Formula; Symmetry; Case; Functional; Remark; Result; experiment
SrCuCo2F8; Cmmm; -; r²SCAN+rVV10; -; maximum site-projected spin moment 2.729 μ_B; -
Hf-Zr-Ni-Au compound Hf3ZrNi4Au2; Amm2, orthorhombic; -; PET-OMat-S (machine-learned potential); -; formation enthalpy -0.59 eV/atom; -
tungsten tin sulfide (WSnS4); Cm, monoclinic; atomically thin sheet, 3L; DFT-HSE06; doubtful: the result may have an error that comes from the set-up or the analysis; work function Φ 6.12 eV; -
scandium indium telluride (ScInTe3); Cc, monoclinic; Y substituting for Sc, 1 of 6 replaced; DFT-HSE06; -; "calculated largest eigenvalue gap in the neighborhood of the Fermi level 1.190 eV; calculated energy gap between occupied and unoccupied states 1.190 eV"; -
tetragonal WSrO4; -; -; PBE0; -; calculated band-gap energy 6.79 eV; -
La-Ru-Sn compound LaRuSn; C2/m, monoclinic; (001) slab, 19.9 Å thick film; DFT-HSE06; doubtful: it includes the strain energy of another functional's geometry; surface energy 0.80 J/m2; -
barium titanium iron oxide (Ba2TiFeO6); Fm-3m, cubic; vanadium substituting for Ti, 1 of 4 replaced; PBEsol+DMFT; -; "largest screened d-shell local moment in the paramagnetic phase 4.368 μ_B; largest unscreened (instantaneous) d-shell local moment 4.439 μ_B"; -
Pr-Cd compound PrCd2; -; (10-10)-oriented slab, ca. 9 Å thick, outermost cadmium exchanged for lead; DFT-HSE06; -; magnetization M 0.81 μ_B/atom; -
antiperovskite AlTi3C; -; Br substituting for C, Br doping level: 25%; DFT-r2SCAN; -; N(E) within ~0.4 eV of E_F 0.762 states/eV per atom; -
Y-Ti-Co compound YTi2Co2; I4/mmm, tetragonal; -; BEEF-vdW; doubtful: it includes the strain energy of another functional's geometry; formation enthalpy -0.28 eV/atom; -
Ag; -; -; WC; doubtful; N(E) within ~0.4 eV of E_F 0.320 states/eV per atom; -
NbIr2Cu; -; (100) film, about 8 Å thick ({110} on the underlying tetragonal axes), with Ag for the outermost Cu; vdW-DF3-opt1; -; work function Φ 4.87 eV; -
strontium aluminum oxide (SrAl2O4); Ama2, orthorhombic; -; DFT-HSE06; -; formation enthalpy -3.15 eV/atom; SrAl2O4 (α, P21): formation enthalpy -2338.9 kJ/mol (298 K)
YCo2BGe; I4mm; -; DFT-PBEsol; -; bulk modulus K 145 GPa; -
HfZr4CN4; Imm2; (010) surface, 9.1 Å film; PET-OMAD-S (machine-learned potential); -; surface energy 1.47 J/m2; -
V2BaP4O14; P-1, triclinic; Sn substituting for vanadium, 1 of 4 replaced; DFT-PBEsol; -; substitution energy E_sub 2.54 eV; -